crystal & space group & case & method & remark & result \\
\hline
*SiHCl3 → *SiHCl2 + *Cl over Ni(111) & - & - & r2SCAN+rVV10//rev-vdW-DF2 & the same calculation in rev-vdW-DF2 missed its lab check; it probably has a faster way to split; the saddle is mainly another motion than the bond's breaking & reaction barrier measured from the adsorbed reactant 0.28 eV; apparent activation barrier, referenced to the gas-phase reactant -0.27 eV \\
amorphous In-Ga-Zn-O (In:Ga:Zn = 4:2:3) & - & O atom (bonded to 2 In, 1 Ga and 1 Zn; 3.85 Å from the defect) at interstitial H (charge -1; as H on metal; nearest metals In at 1.9 Å, In at 1.9 Å, Zn at 3.5 Å, Zn at 3.5 Å and In at 3.6 Å) & HSE06 on r2SCAN geometries & such values missed their lab check; a learned potential made the glass; usually not the lowest form at this charge; includes a lasting rearrangement of the glass & oxygen-17 quadrupolar coupling C_Q 1.91 MHz \\
OH-terminated amorphous SiO2 (4.1 OH/nm²) & - & reaction O-H* + O-InMe2* → (O)2InMe* + CH4 (later ligand exchange; following O-H* + InMe3 → O-InMe2* + CH4; the grafted In is bonded to one O of the surface), A = 1.45 nm² per surface cell & r2SCAN+rVV10 & one patch of a glass that a learned potential made & zero-point correction to the activation barrier -0.17 eV; ΔZPE of reaction (to separated products) -0.05 eV \\
cobalt monosilicide & P2_13, cubic & F interstitial migration, F2 pressure of 1 bar, dilute limit assumed, compound phases excluded & r2SCAN+rVV10 + harmonic transition-state theory on rescaled r2SCAN geometries and vibrations & not checked against measurements & log₁₀ of the permeability Φ (atoms m⁻¹ s⁻¹) at 100 °C -28.8; log₁₀ of the permeability Φ (atoms m⁻¹ s⁻¹) at 400 °C -7.7; log₁₀ of the permeability Φ (atoms m⁻¹ s⁻¹) at 800 °C 2.1 \\
C2H5-covered Al/Sc-terminated Al3Sc(111) & - & in-plane cell area 1.16 nm² & rev-vdW-DF2 & - & work function of the adsorbate-covered surface at 0.9 per nm² 3.99 eV; mean Bader partial charge summed over each adsorbate, at 0.9 adsorbates per square nanometer -0.75 e; work function of the adsorbate-covered surface at 1.7 per nm² 3.63 eV; mean Bader partial charge summed over each adsorbate, at 1.7 adsorbates per square nanometer -0.76 e; work function of the adsorbate-covered surface at 3.4 per nm² 3.23 eV; mean Bader partial charge summed over each adsorbate, at 3.4 adsorbates per square nanometer -0.77 e \\
HZO & Cmmm, orthorhombic & Au_Zr defect & r2SCAN with HSE06 band edges & - & zero-phonon energy for hole capture at a centre of charge -2 2.79 eV; E_rel (h⁺ capture at q = -2) 1.04 eV; average phonon energy for hole capture in charge state -2 66 meV; lower limit on the Huang–Rhys factor for hole capture by a center of charge -2 15.8; classical barrier for nonradiative hole capture in charge state -2 0.74 eV; PL band width W(300 K) for hole capture by the -2 state 0.67 eV \\
a-Al2O3-coated SnO(001) & - & Al atom (bonded to 4 O at 1.75 to 1.88 Å and 1 Sn at 2.97 Å; 0.8 Å into the amorphous Al2O3 from the interface) in a stack & PBEsol ΔSCF on HSE06+D3(BJ) geometries & atoms' shifts narrowly missed their lab check; one small model of the interface; the frozen core made Al's shifts 12% off in test molecules & Al 2p CLS vs. mean BE inside a-Al2O3 -0.82 eV; initial-state contribution to the Al 2p core-level shift relative to the mean line inside the amorphous Al2O3 -0.21 eV; final-state part of the Al 2p CLS (vs. a-Al2O3 interior mean) -0.61 eV \\
non-crystalline Ga-Zn oxide of metal composition Ga:Zn = 1:1 & - & O atom (bonded to 1 Ga and 2 Zn; to 1 Ga and 3 Zn without the defect; 2.92 Å from the defect) at an O vacancy holding two H (charge 0; as two H on metals; the missing O was bonded to 2 Ga and 1 Zn; nearest metals Ga at 1.8 Å, Zn at 1.9 Å, Ga at 2.2 Å, Zn at 3.2 Å and Ga at 3.2 Å) & LAK on r2SCAN geometries & such values missed their lab check; a learned potential made the glass & oxygen-17 quadrupolar coupling C_Q 4.87 MHz \\
diamond cubic Si & Fd-3m & Ge on Si's site, in its lowest form at each charge & HSE & - & principal value of the isotropic elastic dipole tensor, P, for q = 0 (positive = expansive) 1.5 eV \\
amorphous In-Ga-Zn-O (In:Ga:Zn = 3:1:2) & - & O atom (bonded to 2 In and 2 Zn; 3.19 Å from the defect) at an O vacancy holding one H (charge +1; as H on metal; the missing O was bonded to 3 In; nearest metals In at 2.0 Å, In at 2.3 Å, In at 2.5 Å, Zn at 3.6 Å and In at 3.7 Å) & LAK on r2SCAN geometries & such values missed their lab check; a learned potential made the glass & oxygen-17 quadrupolar coupling C_Q 2.46 MHz \\
wurtzite Al0.67Sc0.33N with In on 12.5% of the cation sites & - & stress-free, one quasi-random Al26Sc16In6N48 cell, lowest unconstrained path found for polarization reversal in 48 formula units & GGA-PBEsol & not checked against measurements & ferroelectric switching energy barrier 72.1 meV per formula unit \\
ferroelectric orthorhombic hafnium oxide & - & F_O–H_i complex, charge 0, at a 3-fold site of O, C1 symmetry, local vibrational mode: the 3rd highest of 3 & HSE06 at r2SCAN's lattice & - & harmonic vibrational frequency 1098 1/cm \\